DFT results

compound; system; method; remark; result
InP(110)/Gd3Ga5O12(110); -; r2SCAN+rVV10; -; "ideal work of separation (W_sep) 1.15 J/m2; shortest nearest-neighbor distance across the interface 2.14 angstrom; interface dipole 1.29 eV"
Si0.7Ca0.3O1.7 in contact with Si; -; dielectric-dependent PBE0; "a learned potential made the glass; this method failed its lab check"; calculated forbidden gap width of the dielectric 8.223 eV
TiSi2 on Si(001), with segregated Hf; -; DFT (r2SCAN); -; interface energy per unit area 1.22 J/m2
I-4 Ti3Ge(100) on Cmcm InBr(010); -; r2SCAN+rVV10 with HSE06 band edges; this method failed a lab check: a barrier's change between two metals on one substrate; "Φ_Bn 0.74 eV; Φ_Bp 0.57 eV"
F-43m InAs(110) on P21/c Ba2TiO4(10-1); -; r2SCAN+rVV10; -; "ideal work of separation (W_sep) 0.86 J/m2; shortest nearest-neighbor distance across the interface 2.11 angstrom; interface dipole 1.63 eV"
Ag3PO4(110) grown on ZnGa2O4(110); -; r2SCAN+rVV10 with HSE06 band edges; -; "VBM of Ag3PO4 relative to ZnGa2O4 0.78 eV; CBM of Ag3PO4 relative to ZnGa2O4 -1.87 eV"
Tl in contact with InP(100); -; r2SCAN with HSE06 band edges; "this method failed a lab check: a barrier's change between two contacts on one III–V crystal; this method failed a lab check: a barrier's change between two nitrides or other such compounds on Si or Ge"; "Φ_Bn 0.64 eV; Φ_Bp 0.70 eV"
InBO3(10-14) grown on Ca2Ge(001); -; r2SCAN+rVV10 with HSE06 band edges; -; "VBM of InBO3 relative to Ca2Ge -4.51 eV; CBM of InBO3 relative to Ca2Ge -0.45 eV"
AlInP2(100) [zincblende (110)] grown on ZnSe(110); -; r2SCAN+rVV10 with HSE06 band edges; not checked against measurements; "VBM of AlInP2 relative to ZnSe 0.48 eV; CBM of AlInP2 relative to ZnSe 0.32 eV"
crystalline TiC on amorphous ZrO2 with 2 O/nm² between them; -; DFT (r2SCAN); a learned potential made the glass; "Φ_m,vac (separated metal slab) 4.663 eV; unrelaxed work of separation 4.680 J/m2"
Pt(001)–LiNbO3(11−20) (lithium niobate type) interface; -; r2SCAN+rVV10; this method failed a lab check: a work of adhesion's change between two substrates; "separation work 1.13 J/m2; W_adh (upper limit 2 × metal surface energy) 1.13 J/m2; θ_c 123 degrees"
InGaSb2(100) [zincblende (110)]/AlAs(110); -; r2SCAN+rVV10; -; "ideal work of separation (W_sep) 0.76 J/m2; shortest nearest-neighbor distance across the interface 2.39 angstrom; interface dipole -0.41 eV"
crystalline Ta3TiN4 on amorphous Al2O3 with 2 O/nm² between them; -; DFT (r2SCAN); "a learned potential made the glass; this method failed its lab check"; effective work function (EWF) 5.762 eV
SrSi in contact with Si(111), with segregated Cl; -; DFT (r2SCAN); -; interface energy per unit area -0.46 J/m2
H_i at the Al0.25Ga0.75N/GaN(0001) heterointerface; 2.85×10¹⁴ per cm²; DFT (r2SCAN); -; "energy of an interstitial in bulk GaN relative to the main interface site 0.00 eV; ΔE (main interface site → interfacial interstitial site) 0.00 eV; energy of an interstitial in bulk Al0.25Ga0.75N relative to the main interface site -0.02 eV"
largely disordered LaRe on amorphous HfO2 with 2 O/nm² between them; -; r2SCAN with HSE06 band edges; "a learned potential made the glass; doubtful"; Φ_Bp 4.633 eV